r²SCAN+rVV10 run on RuCa35N12Te18 (space group No. 1) (remark: the magnetic order is undecided) finished: magnetic moment = 0.0 μB/atom
DFT-r2SCAN run on KGdC2O6 (space group No. 26) (remark: the magnetic order is undecided) finished: magnetic moment = 0.7 μB/atom
DFT-r2SCAN run on TaHf2N4 (space group No. 227) finished: magnetic moment = 0.0 μB/atom
r²SCANh run on Al27TlCu8As18Se18 (space group No. 115) finished: magnetic moment = 0.0 μB/atom